First-principles data

When ZrGe$_{2}$C$_{3}$ in Imm2, #44 is calculated with DFT (PBEsol), the bulk modulus is 161 GPa.
We ran DFT (PBEsol) on SnGe in Pmna, #53 and found that its DOS within ~0.2 eV of E$_{F}$ is 0.107 states/eV per atom.
We ran DFT-LDA on rhombohedral Se in R-3 (at 4 GPa) and found that its lowest optical phonon frequency at Γ (imaginary shown as negative) is 107.2 cm^-1.
We ran r2SCAN meta-GGA on AcInSe2 in R-3m and found that its average electron effective mass is 0.74 m₀.
When LaSbO$_{4}$ in I4$_{1}$/a, #88 is calculated with WC, the average electron effective mass is 0.45 m₀.
When GaP in I4/m, #87 (P = 1 GPa) is calculated with r2SCAN meta-GGA, the DOS within ~0.2 eV of E$_{F}$ is 0.338 states/eV per atom.
We ran PET-MAD-S 1.6 (machine-learned potential) on In$_{5}$GaSb$_{6}$ in P31m, #157 and found that its lowest optical phonon frequency at Γ (imaginary shown as negative) is 36.69 cm^-1, its mean κ$_{lat}$ (T = 300 K) is 9.379 W m⁻¹ K⁻¹, its κ$_{L}$ perpendicular to c at 300 K is 9.235 W m⁻¹ K⁻¹, its phonon thermal conductivity along the c-axis at 300 K is 9.666 W m⁻¹ K⁻¹ and its mean phonon thermal conductivity κ$_{ph}$ at 300 K, excluding phonon-isotope scattering is 9.419 W m⁻¹ K⁻¹.
We ran DFT (PBEsol) on Zr$_{3}$TiBi$_{2}$Sb$_{2}$ in P3m1, #156 and found that its DOS within ~0.2 eV of E$_{F}$ is 0.412 states/eV per atom, its G$_{H}$ is 44.74 GPa, its Hill-averaged Young's modulus is 116.1 GPa, its second-order elastic constant C$_{11}$ is 126.7 GPa, its second-order elastic constant C$_{12}$ is 72.74 GPa and its second-order elastic constant C$_{13}$ is 81.15 GPa.